Computed values

GGA-PBE run on orthorhombic AuCd [#62] (remark: doubtful: it includes the strain energy of another functional's geometry) finished: formation energy from the elements = -0.16 eV/atom [lab value: AuCd (phase not stated): formation enthalpy = -9.28 kcal/mol (298.15 K)]
GGA-PBE run on tetragonal Cu3Mn [#123] (remark: not the ground state) finished: formation energy from the elements = 0.10 eV/atom
r²SCAN run on trigonal Nb2O9Sr4 [#164] finished: formation energy from the elements = -3.17 eV/atom
SevenNet-0 (machine-learned potential) run on orthorhombic Ge3Pb3STe5 [#47] finished: formation energy from the elements = -0.19 eV/atom
PET-OMat-S (machine-learned potential) run on trigonal HfN6Nb4Ta [#156] finished: formation energy from the elements = -1.07 eV/atom
GGA-PBE run on hexagonal NbSe4V [#187] (remark: doubtful: it includes the strain energy of another functional's geometry) finished: formation energy from the elements = -0.77 eV/atom
rSCAN run on trigonal HfSSe [#156] (remark: doubtful: it includes the strain energy of another functional's geometry) finished: formation energy from the elements = -1.68 eV/atom
SevenNet-l3i5 (machine-learned potential) run on trigonal AsB2GaN2 [#156] finished: formation energy from the elements = -0.06 eV/atom
PET-OMat-S (machine-learned potential) run on monoclinic Mg5Zn [#10] finished: formation energy from the elements = -0.01 eV/atom
MACE-MPA-0 (machine-learned potential) run on hexagonal H6InO6Y [#174] finished: formation energy from the elements = -1.68 eV/atom
GGA-PBE run on Al6P5As [P3m1] (remark: doubtful: it includes the strain energy of another functional's geometry) finished: formation energy from the elements = -0.61 eV/atom
LDA run on MoSeTe [P63mc] (remark: doubtful: it includes the strain energy of another functional's geometry) finished: formation energy from the elements = -0.45 eV/atom
GGA-PBE run on MgSc2O4 [Fd-3m] finished: formation energy from the elements = -3.36 eV/atom
GGA-PBEsol run on monoclinic GeHfSiZr [#6] finished: formation energy from the elements = -0.88 eV/atom
GGA-PBE run on hexagonal S4TaW [#187] (remark: doubtful: it includes the strain energy of another functional's geometry) finished: formation energy from the elements = -0.97 eV/atom
GGA-PBEsol run on AuCu2AsS4 [P-42m] finished: formation energy from the elements = -0.10 eV/atom